Calculated properties

LiTlO2 (Pmc2_1, No. 26)
functional: PBEsol, harmonic
lowest zone-centre optic phonon wavenumber calculated with PBEsol (negative when imaginary): 35 cm⁻¹
PBEsol wavenumber of the highest mode at q = 0 with no LO-TO correction: 490 cm⁻¹
min ωph(q) over cell-doubling q (PBEsol, < 0 if imaginary): 22 cm⁻¹
largest imaginary phonon frequency from PBEsol (shown as negative, 0 if none): 0 cm⁻¹
highest phonon frequency calculated with PBEsol: 559 cm⁻¹
mean vibrational frequency calculated with the PBEsol functional: 308 cm⁻¹

PbCu2S2 (I4/mmm, No. 139), element: Pb
functional: PBEsol, harmonic
lowest zone-centre optic phonon wavenumber calculated with PBEsol (negative when imaginary): -16 cm⁻¹
PBEsol wavenumber of the highest mode at q = 0 with no LO-TO correction: 292 cm⁻¹
min ωph(q) over cell-doubling q (PBEsol, < 0 if imaginary): -16 cm⁻¹
highest phonon frequency calculated with PBEsol: 292 cm⁻¹

LiTiReO6 (P312, No. 149), element: Li
functional: PBEsol, harmonic
lowest zone-centre optic phonon wavenumber calculated with PBEsol (negative when imaginary): -154 cm⁻¹
PBEsol wavenumber of the highest mode at q = 0 with no LO-TO correction: 803 cm⁻¹
min ωph(q) over cell-doubling q (PBEsol, < 0 if imaginary): -139 cm⁻¹
largest imaginary phonon frequency from PBEsol (shown as negative, 0 if none): -154 cm⁻¹
highest phonon frequency calculated with PBEsol: 806 cm⁻¹

Ba2Sr2Ta2O9 (P-3m1, No. 164)
functional: PBEsol, harmonic
lowest zone-centre optic phonon wavenumber calculated with PBEsol (negative when imaginary): -125 cm⁻¹
PBEsol wavenumber of the highest mode at q = 0 with no LO-TO correction: 831 cm⁻¹
min ωph(q) over cell-doubling q (PBEsol, < 0 if imaginary): -131 cm⁻¹
largest imaginary phonon frequency from PBEsol (shown as negative, 0 if none): -131 cm⁻¹
highest phonon frequency calculated with PBEsol: 847 cm⁻¹

BaSc2OF6 (Cmmm, No. 65)
functional: PBEsol, harmonic
lowest zone-centre optic phonon wavenumber calculated with PBEsol (negative when imaginary): 18 cm⁻¹
PBEsol wavenumber of the highest mode at q = 0 with no LO-TO correction: 798 cm⁻¹
min ωph(q) over cell-doubling q (PBEsol, < 0 if imaginary): -101 cm⁻¹
largest imaginary phonon frequency from PBEsol (shown as negative, 0 if none): -101 cm⁻¹
highest phonon frequency calculated with PBEsol: 911 cm⁻¹

NaLi2AlH6 (P-3)
functional: PBEsol, harmonic
lowest zone-centre optic phonon wavenumber calculated with PBEsol (negative when imaginary): 103 cm⁻¹
PBEsol wavenumber of the highest mode at q = 0 with no LO-TO correction: 1553 cm⁻¹
min ωph(q) over cell-doubling q (PBEsol, < 0 if imaginary): 61 cm⁻¹
largest imaginary phonon frequency from PBEsol (shown as negative, 0 if none): 0 cm⁻¹
highest phonon frequency calculated with PBEsol: 1554 cm⁻¹
mean vibrational frequency calculated with the PBEsol functional: 688 cm⁻¹

CuPdPtS3 (P-4m2, No. 115), element: Cu
functional: PBEsol, harmonic
lowest zone-centre optic phonon wavenumber calculated with PBEsol (negative when imaginary): 27 cm⁻¹
PBEsol wavenumber of the highest mode at q = 0 with no LO-TO correction: 449 cm⁻¹
min ωph(q) over cell-doubling q (PBEsol, < 0 if imaginary): 14 cm⁻¹
largest imaginary phonon frequency from PBEsol (shown as negative, 0 if none): 0 cm⁻¹
highest phonon frequency calculated with PBEsol: 449 cm⁻¹
mean vibrational frequency calculated with the PBEsol functional: 233 cm⁻¹

BaRuH8 (I-4m2, No. 119)
functional: PBEsol, harmonic
lowest zone-centre optic phonon wavenumber calculated with PBEsol (negative when imaginary): 84 cm⁻¹
PBEsol wavenumber of the highest mode at q = 0 with no LO-TO correction: 2003 cm⁻¹
min ωph(q) over cell-doubling q (PBEsol, < 0 if imaginary): -19 cm⁻¹
largest imaginary phonon frequency from PBEsol (shown as negative, 0 if none): -19 cm⁻¹
highest phonon frequency calculated with PBEsol: 2018 cm⁻¹

NdPd2Ag5 (I4/mmm, No. 139)
functional: PBEsol, harmonic
lowest zone-centre optic phonon wavenumber calculated with PBEsol (negative when imaginary): 41 cm⁻¹
PBEsol wavenumber of the highest mode at q = 0 with no LO-TO correction: 176 cm⁻¹
min ωph(q) over cell-doubling q (PBEsol, < 0 if imaginary): 22 cm⁻¹
largest imaginary phonon frequency from PBEsol (shown as negative, 0 if none): 0 cm⁻¹
highest phonon frequency calculated with PBEsol: 184 cm⁻¹
mean vibrational frequency calculated with the PBEsol functional: 115 cm⁻¹

sodium sulfide (P-62m, No. 189)
functional: PBEsol, harmonic
lowest zone-centre optic phonon wavenumber calculated with PBEsol (negative when imaginary): 71 cm⁻¹
PBEsol wavenumber of the highest mode at q = 0 with no LO-TO correction: 251 cm⁻¹
min ωph(q) over cell-doubling q (PBEsol, < 0 if imaginary): 65 cm⁻¹
largest imaginary phonon frequency from PBEsol (shown as negative, 0 if none): 0 cm⁻¹
highest phonon frequency calculated with PBEsol: 293 cm⁻¹
mean vibrational frequency calculated with the PBEsol functional: 162 cm⁻¹

sodium hafnate (Immm, No. 71)
functional: PBEsol, harmonic
lowest zone-centre optic phonon wavenumber calculated with PBEsol (negative when imaginary): 70 cm⁻¹
PBEsol wavenumber of the highest mode at q = 0 with no LO-TO correction: 568 cm⁻¹
min ωph(q) over cell-doubling q (PBEsol, < 0 if imaginary): 23 cm⁻¹
largest imaginary phonon frequency from PBEsol (shown as negative, 0 if none): 0 cm⁻¹
highest phonon frequency calculated with PBEsol: 648 cm⁻¹
mean vibrational frequency calculated with the PBEsol functional: 308 cm⁻¹

Ba2Fe(CN)6 (P-3, No. 147)
functional: PBEsol, harmonic
lowest zone-centre optic phonon wavenumber calculated with PBEsol (negative when imaginary): 72 cm⁻¹
PBEsol wavenumber of the highest mode at q = 0 with no LO-TO correction: 2103 cm⁻¹
min ωph(q) over cell-doubling q (PBEsol, < 0 if imaginary): 52 cm⁻¹
largest imaginary phonon frequency from PBEsol (shown as negative, 0 if none): 0 cm⁻¹
highest phonon frequency calculated with PBEsol: 2103 cm⁻¹
mean vibrational frequency calculated with the PBEsol functional: 535 cm⁻¹

LuYH3 (Fd-3m)
functional: PBEsol, harmonic
lowest zone-centre optic phonon wavenumber calculated with PBEsol (negative when imaginary): 55 cm⁻¹
PBEsol wavenumber of the highest mode at q = 0 with no LO-TO correction: 1161 cm⁻¹
min ωph(q) over cell-doubling q (PBEsol, < 0 if imaginary): 58 cm⁻¹
largest imaginary phonon frequency from PBEsol (shown as negative, 0 if none): 0 cm⁻¹
highest phonon frequency calculated with PBEsol: 1161 cm⁻¹
mean vibrational frequency calculated with the PBEsol functional: 675 cm⁻¹

perovskite LiNiH3
functional: PBEsol, harmonic
lowest zone-centre optic phonon wavenumber calculated with PBEsol (negative when imaginary): 235 cm⁻¹
PBEsol wavenumber of the highest mode at q = 0 with no LO-TO correction: 1769 cm⁻¹
min ωph(q) over cell-doubling q (PBEsol, < 0 if imaginary): 130 cm⁻¹
largest imaginary phonon frequency from PBEsol (shown as negative, 0 if none): 0 cm⁻¹
highest phonon frequency calculated with PBEsol: 1863 cm⁻¹
mean vibrational frequency calculated with the PBEsol functional: 676 cm⁻¹

Na6O(SO4)2 (Fm-3m, No. 225)
functional: PBEsol, harmonic
lowest zone-centre optic phonon wavenumber calculated with PBEsol (negative when imaginary): 55 cm⁻¹
PBEsol wavenumber of the highest mode at q = 0 with no LO-TO correction: 1107 cm⁻¹
min ωph(q) over cell-doubling q (PBEsol, < 0 if imaginary): 70 cm⁻¹
largest imaginary phonon frequency from PBEsol (shown as negative, 0 if none): 0 cm⁻¹
highest phonon frequency calculated with PBEsol: 1173 cm⁻¹
mean vibrational frequency calculated with the PBEsol functional: 390 cm⁻¹

ThV2O7 (R-3m, No. 166)
functional: PBEsol, harmonic
lowest zone-centre optic phonon wavenumber calculated with PBEsol (negative when imaginary): 36 cm⁻¹
PBEsol wavenumber of the highest mode at q = 0 with no LO-TO correction: 971 cm⁻¹
min ωph(q) over cell-doubling q (PBEsol, < 0 if imaginary): 12 cm⁻¹
largest imaginary phonon frequency from PBEsol (shown as negative, 0 if none): 0 cm⁻¹
highest phonon frequency calculated with PBEsol: 997 cm⁻¹
mean vibrational frequency calculated with the PBEsol functional: 360 cm⁻¹